{"formula": "BN", "sg": "F-43m", "case": "interstitial W, neutral", "xc": "HSE06 (partly with r2SCAN force constants) + T-matrix and Boltzmann transport", "remark": "the same calculation in r2SCAN missed its lab check; from a small supercell, whose images affect the defect strongly", "300 K lattice thermal conductivity at a defect density of 1E17 cm-3 [W m⁻¹ K⁻¹]": 890, "κ_lat(300 K) at a defect concentration of 1×10¹⁸ cm⁻³ [W m⁻¹ K⁻¹]": 800, "κ_L at 300 K with 1 × 10¹⁹ defects/cm³ [W m⁻¹ K⁻¹]": 495, "lattice thermal conductivity (LTC) with 1 × 10^20 defects/cm^3 at T = 300 K [W m⁻¹ K⁻¹]": 155}
{"formula": "initial complex of GaH2F with BH3 on the gas-phase ligand-exchange pathway to GaH3 + BH2F", "case": "singlet", "xc": "ωB97X-D3(BJ)", "Ga-F bond length (bond that breaks during the reaction) [Å]": 1.75, "Ga-F Mayer bond order (bond broken by the reaction)": 0.99, "B-H bond length (bond that breaks during the reaction) [Å]": 1.29, "B-H Mayer bond order (bond broken by the reaction)": 0.51, "distance between the Ga and H atoms that become bonded in the reaction [Å]": 1.77, "Mayer bond order of the Ga–H bond formed in the reaction": 0.43}
{"formula": "Sc2Al", "sg": "P63/mmc", "case": "antisite disorder, long-range order parameter 0.01, where 1 is ordered and 0 random, atoms at rest, averaged over directions", "xc": "LDA + Kubo-Greenwood on PBEsol geometries", "remark": "not checked against measurements; the lattice partly rebuilt itself on relaxing; a cell changed shape, which a film might not allow", "ρ_res [micro-ohm cm]": 191}
{"formula": "Ni3Sn4", "sg": "C2/m", "case": "Ni3Sn4-type structure, axes b < c < a, β = 105°, in shear on (001) along [010], other stresses relaxed", "xc": "DFT (r2SCAN)", "change in volume when sheared to 17% strain [%]": 1.9, "change in volume when sheared to 17.5% strain [%]": 2.0, "change in volume when sheared to 17.9% strain [%]": 2.2, "change in volume when sheared to 18.4% strain [%]": 3.4, "change in volume when sheared to 19.2% strain [%]": 4.0, "change in volume when sheared to 21% strain [%]": 4.3}
{"formula": "reaction Hf(CH3O)(MeCp)2(NH2)* → Hf(CH3O)(MeCp)2* + NH2* on Hf/N-terminated HfN(100)", "xc": "optB88-vdW//rev-vdW-DF2", "remark": "this method puts whole depositions too far uphill", "reaction energy E_rxn, non-interacting separate adsorbates [eV]": 0.54}
{"formula": "bare InAs(110)", "case": "band of the symmetric N-C stretch of CH3 bonded to N (one mode per cell) at the reacting site after the step SiMe3(NMe2) → SiMe3* + NMe2*, 1.6 nm² cell", "xc": "DFT (PBEsol)", "remark": "not checked against measurements; the product may have lower forms; rough, from few k-points", "IR intensity per cell summed over both in-plane directions [km/mol]": 160}
{"formula": "4H-SiC", "sg": "P63mc", "case": "Ga on Si's site next to interstitial H, 4H polytype, charge -1, spin 1/2, on the quasi-cubic site of Si, about Cs symmetry, nucleus: C with 4 Si at 1.88 to 1.91 Å, 2.3 Å from the atom with the most spin", "xc": "hybrid DFT (HSE06)", "remark": "this charge is never the stable one", "smallest-magnitude principal component of the carbon-13 HFC tensor [MHz]": 14.5, "middle principal component of the carbon-13 HFC tensor (ordered by magnitude) [MHz]": 14.8, "principal ¹³C hyperfine coupling constant of largest magnitude [MHz]": 27.3, "core spin-polarisation contribution to the ¹³C Fermi contact term [MHz]": -3.52}
{"formula": "cubic titanium nitride", "sg": "#225", "case": "free-standing 1.06 nm thick (100) film, 5 atomic layers, with 5.6 H atoms/nm² adsorbed in an ordered layer on the top face, 300 K, current along [011], by projection on atomic spheres", "xc": "DFT (r2SCAN)", "remark": "the adsorbed layer is unstable against desorbing as molecules", "relative contribution of adsorbed hydrogen to the ballistic conductance [%]": 0.0, "layer-resolved ballistic conductance fraction (layer 1 from the top, mixed Ti–N plane) [%]": 14.8, "layer-resolved ballistic conductance fraction (layer 2 from the top, mixed Ti–N plane) [%]": 19.9, "layer-resolved ballistic conductance fraction (layer 3 from the top, mixed Ti–N plane) [%]": 20.9, "layer-resolved ballistic conductance fraction (layer 4 from the top, mixed Ti–N plane) [%]": 23.6, "layer-resolved ballistic conductance fraction (layer 5 from the top, mixed Ti–N plane) [%]": 20.8}
{"formula": "(0001) surface of β-Si3N4 covered with NH2 (6.0 nm⁻²) and NH (6.0 nm⁻²)", "case": "reaction Si-N-H* + Si2Cl6 → Si-N-Si(SiCl3)Cl2* + HCl (next cycle's ligand exchange; following N-H* + SiCl4 → N-SiCl3* + HCl and then N-SiCl3* + NH3 → N-SiCl2(NH2)* + HCl and then N-SiCl2(NH2)* + NH3 → N-SiCl(NH2)2* + HCl and then N-SiCl(NH2)2* + NH3 → N-Si(NH2)3* + HCl; the grafted Si is bonded to one NH of the surface; SiCl3 = trichlorosilyl), 1.50 nm² cell", "xc": "r2SCAN+rVV10", "net charge on the reacting H atom from Hirshfeld population analysis of the transition state [e]": 0.06, "net charge on the reacting Si atom from Hirshfeld population analysis of the transition state [e]": 0.32, "net charge on the reacting Cl atom from Hirshfeld population analysis of the transition state [e]": -0.22, "energy of the slab's highest occupied state with respect to vacuum after reaction and desorption of any gaseous byproduct [eV]": -5.04, "position of the reacted slab's lowest empty electronic state relative to E_vac after release of any product gas [eV]": -1.62}
{"formula": "a-In–Ga–Zn–O with cation ratio In:Ga:Zn = 3:2:1", "case": "O atom (bonded to 1 In and 2 Ga at 1.88 to 2.10 Å), defect-free, quenched sample 8", "xc": "r2SCAN with semicore states", "remark": "such values missed their lab check; a learned potential made the glass", "¹⁷O QCC (C_Q) [MHz]": 4.14}
{"formula": "α-cristobalite SiO2(101) with 4.9 single silanols per nm²", "case": "reaction O-SiHCl2* + H2O2 → O-SiHCl(OOH)* + HCl (co-reactant's ligand exchange; following O-H* + SiHCl3 → O-SiHCl2* + HCl; the grafted Si is bonded to one O of the surface), 1.63 nm² cell", "xc": "r2SCAN+rVV10", "remark": "not checked against measurements", "reactant adsorption energy (negative if bound) [eV]": -0.67, "energy of the separated products relative to the separated reactants [eV]": -0.19, "E_rxn at the preferred site among those considered (non-interacting reactants to non-interacting products) [eV]": -0.31, "pre-desorption reaction energy E_rxn (vs. separated reactants) [eV]": -0.56, "energy required to desorb the gaseous product [eV]": 0.37}
{"formula": "Co_i in amorphous Zn2SiO4", "case": "Fermi level at mid-gap", "xc": "DD-PBE0 on r2SCAN geometries", "remark": "not checked against measurements; a learned potential made the glass", "q of the most stable charge state [e]": 2}